Compound  Space group  experiment  Theory  Result
rhombohedral Sb2Se3  R-3m  Sb2Se3 (phase not stated): smallest direct gap 1.17 eV (polycrystal, stoichiometric)  r²SCAN+D4  theoretical Eg (direct) 0.22 eV
monoclinic AgC2O2  #14  -  r²SCAN+rVV10  theoretical E_gap 1.57 eV
monoclinic Mo2LaSbO9  #15  -  HSE06  V/N 17.4 Å³/atom
rhombohedral InYTe2  #166  -  HSE06  theoretical E_gap 0.41 eV